At the GGA-PBEsol level, Ba2InPO6 (Fm-3m) (remark: without LO-TO splitting) shows an ω_max(Γ) of 738 cm-1.
According to PET-OMat-S (machine-learned potential), hexagonal NbRuSi (P6̄m2, hexagonal) (remark: without LO-TO splitting) has an ω_max(Γ) of 352 cm-1.
According to r²SCAN, orthorhombic WInO₄ (Cmmm, orthorhombic) (+1% (001) biaxial strain) (remark: without LO-TO splitting) has an ω_max(Γ) of 796 cm-1.
At the PET-OMAD-S (machine-learned potential) level, monoclinic ordered Hf₀.₅Zr₀.₅O₂ (P2₁/m, monoclinic) (remark: without LO-TO splitting) shows an ω_max(Γ) of 685 cm-1.